Formula	Case	Method	Result
gaseous TaF5(NHMe2)⁺	doublet, in loosely held pieces, cation of: (dimethylamine)pentafluorotantalum	ωB97X-D3(BJ)	Hirshfeld charge on the Ta atom 1.08 e; least positive Hirshfeld charge on one F atom -0.23 e; most positive Hirshfeld charge on one F atom -0.18 e; Hirshfeld spin population on the Ta atom 0.00; Hirshfeld spin population on each F atom 0.00
gaseous TaCl4(OtBu)⁺	doublet, cation of: (tert-butoxo)tetrachlorotantalum	ωB97X-D3(BJ)	Hirshfeld charge on the Ta atom 0.71 e; least positive Hirshfeld charge on one Cl atom -0.04 e; most positive Hirshfeld charge on one Cl atom 0.07 e; Hirshfeld charge on the tert-butoxo ligand 0.21 e; Hirshfeld spin population on the Ta atom 0.01; lowest Hirshfeld spin population on one Cl atom 0.00